{"formula": "CrW3Si8", "sg": "C222", "xc": "r2SCAN", "mass density [g cm⁻³]": 8.841, "mean nearest-neighbour distance [Å]": 2.532, "unit-cell parameter a [Å]": 7.843, "lattice parameter b [Å]": 8.790, "lattice parameter c [Å]": 4.512, "Cr–neighbour distance averaged over the 10 closest atoms [Å]": 2.557}